Computed values

According to r²SCAN, gadolinium indium oxide (GdInO3) in P63cm has a flatness of the minimum-surface-energy crystal shape of 1, a Wulff-shape surface energy Σγ_hkl A_hkl/ΣA_hkl of 1.181 J/m^2 and a 5 nm particle formation energy of -2.646 eV/atom.